{"compound": "Co7Pd", "space_group": "P-6m2", "method": "r2SCAN", "remark": "doubtful: it includes the strain energy of another functional's geometry", "formation energy [eV per atom]": 0.03}